First-principles data

We ran r2SCAN on La2Mg12Ag7 (space group P-6) and found that its formation energy is -0.18 eV per atom.

When YFePdSi2 (space group I-4m2) is calculated with r2SCAN, the formation energy is -0.75 eV per atom.

When Tl₂MgCa (space group No. 225) is calculated with r2SCAN, the formation energy is -0.33 eV per atom.

We ran r2SCAN on SiO₂ (space group No. 64) and found that its formation energy is -3.00 eV per atom. In the lab, SiO2 (phase not stated) shows a formation enthalpy of -911 kJ/mol.

We ran r2SCAN on PtZr₆Se₂ (space group No. 189) and found that its formation energy is -0.93 eV per atom.

When IrV₃Ta₂ (space group No. 194) is calculated with r2SCAN, the formation energy is -0.43 eV per atom.

When MoTiZr (space group No. 74) is calculated with r2SCAN, the formation energy is -0.07 eV per atom.

We ran r2SCAN on Pt₆TaTi (space group No. 123) and found that its formation energy is -0.76 eV per atom.

We ran r2SCAN+rVV10 on PaK₂Sb₂Se₆ (space group No. 12) and found that its formation energy is -1.02 eV per atom.

When SnPdNb₂ (space group No. 71) is calculated with r2SCAN, the formation energy is -0.32 eV per atom.

We ran r2SCAN on InFeY₄ (space group No. 15) and found that its formation energy is -0.16 eV per atom.

When ZnZr₃C₂ (space group No. 194) is calculated with r2SCAN, the formation energy is -0.75 eV per atom.

We ran r2SCAN on Ir₇Nb₅ (space group No. 25) and found that its formation energy is -0.53 eV per atom.

When VTaSe₃ (space group No. 12) is calculated with r2SCAN+rVV10, the formation energy is -0.87 eV per atom.

We ran r2SCAN on Ir₃Ni (space group No. 65) and found that its formation energy is 0.04 eV per atom.

We ran r2SCAN+U on NpY₂CeO₈ (space group No. 47) and found that its formation energy is -3.59 eV per atom.